In5Al3P4As4 (space group Cm, monoclinic)
functional: PBE+D3(BJ)
E_f: -0.29 eV per atom